crystal  system  functional  remark  result
attack by HF(aq) on the SiON model cluster Si(NH₂)₃-OSiH₃ with rupture of the Si–O bond  3 additional explicit water molecules, 1 M etchant, associative mechanism  DLPNO-CCSD(T)/CBS//B3LYP-D4 plus ωB97M-V/SMD solvation  this method missed its lab check  Gibbs energy of the third reaction intermediate (adduct) minus the summed Gibbs energies of the individual reactants at 25 °C -62.5 kJ mol⁻¹; Gibbs free energy of the fourth transition state (Si-O bond cleavage) relative to the separated reactants at 25 °C 6.8 kJ mol⁻¹; Gibbs free energy change from the separated reactants to the product complex at 25 °C -64.1 kJ mol⁻¹
chlorine occupying aluminum sites at a Σ7 (321)/[-111] symmetrical tilt boundary in RuAl with the CsCl structure  with 1.0 solute atoms per square nanometre  RPBE  not checked against measurements  E_seg at the most stable site vs. the same site type in bulk RuAl (negative if bound) -1.06 eV
the gas-phase reaction TaCl(NH2)4 → Ta(NH2)4 + Cl  -  PBE0-D3(BJ)  -  bond-breaking enthalpy at 298 K 426.6 kJ mol⁻¹; entropy of reaction, ΔS_rxn (T = 298 K, P = 1 bar) 138 J/(mol K)
bare CoSi2(111), ending in a Si-Co-Si trilayer  surface Si atom (bonded to 3 Co and 3 Si; level with the surface's top heavy atom; one of 9 alike)  r2SCAN on r2SCAN+rVV10 geometries  -  Bader charge on Si in the ground state 0.45 e; Bader charge of Si with the core hole (hole charge included) -0.36 e
the gas-phase reaction SiHMe(OEt)2 + HF → SiHF(OEt)2 + CH4  -  r2SCAN-D4//PBE0-D3(BJ)  -  298 K reaction enthalpy -158.2 kJ mol⁻¹
adsorbed BHBr₂ on W(110)  -  rev-vdW-DF2  some starts fell apart, so it may be short-lived  d_min(Br–W), adsorbate Br to surface W 2.68 Å; d_min(B–W), adsorbate B to surface W 2.27 Å; d_min(H–W), adsorbate H to surface W 1.95 Å; Br–B bond length in the adsorbate 2.08 Å; B–H bond length in the adsorbate 1.29 Å
Ti-doped monoclinic Hf₀.₅Zr₀.₅O₂ (P21/c) with 12.5% of cation sites substituted  coherent with the (111) plane of the polar phase at 0% biaxial strain, in its own most stable orientation, one SQS supercell (Hf₁₄Zr₁₄Ti₄O₆₄)  r2SCAN+rVV10  the monoclinic phase is strongly distorted  Z*(Ti), mean 5.36 e; Z*(Hf), mean 5.28 e; Z*(Zr), mean 5.38 e; Z*(O), mean -2.67 e
reaction Co(Me-amd)2* → Co(Me-amd)* + Me-amd* on Al/Co-terminated CoAl(110)  Me-amd: N,N'-dimethylacetamidinate  rev-vdW-DF2  DFT didn't follow the whole path  Co-N bond length in the transition state (breaking bond) 2.01 Å; modulus of the imaginary harmonic frequency of the transition structure on a rigid slab 153 cm-1; net charge on the adsorbate at the saddle point (Bader partitioning) -1.16 e; ZPE correction to Ea,fwd -0.04 eV
the reaction AlBr* → Al* + Br* on Mo(111)  -  rev-vdW-DF2  this method puts whole depositions too far uphill  ΔEr (each adsorbed species calculated separately) -0.50 eV
O interstitial in 3:2:1 (In:Ga:Zn) amorphous In-Ga-Zn oxide  site hosting a peroxo group at defect charge 0, each O bound to two In (2.12, 2.18 Å for one and 2.19, 2.25 Å for the other), Fermi level at the bottom of the conduction band, with respect to 1/2 O₂  DD-PBE0  a learned potential made the glass; not checked against measurements, and a related check on crystals missed; one site in one model  E_f (q = 0) 0.62 eV; E_f (q = -2) -1.31 eV
Co impurity at the hcp-Ru Σ13(314̄0)[0001] STGB  0.83 nm² per solute atom  GGA-PBEsol  only its sign in r2SCAN was checked against measurements  Rice-Wang strengthening energy per solute atom (positive = strengthening, negative = embrittling), solute left at its as-cleaved site 0.18 eV
aqueous cleavage of the Si-O bond of Si(CH3)2(OSi(CH3)3)-OSi(CH3)3 by OH⁻  3 additional explicit water molecules, 1 M etchant, associative mechanism  r2SCAN-D4/SMD//B3LYP-D4  this method missed its lab check  ΔGRC relative to isolated reactants (T = 25 °C) 26.6 kJ mol⁻¹; free energy ΔG of the reaction intermediate referenced to infinitely separated reactants (adduct, 25 °C) 84.7 kJ mol⁻¹; Gibbs energy of the Si–O cleavage transition state (TS2) at 25 °C measured from the reactants at infinite separation 90.4 kJ mol⁻¹; Gibbs free energy change from the separated reactants to the product complex at 25 °C 7.8 kJ mol⁻¹